Within r2SCAN+SOC, the (110) surface of CaYAuSn (F-43m) (12.9 Å film) is found to have a density of states within about 0.2 eV of the Fermi energy of 0.336 states/eV per atom. A (010) film of Cd2HgTe3 (about 14 Å thick ({110} on the underlying cubic axes), with Se for the outermost Te) was studied in LDA, where its ionization energy equals 5.4 eV.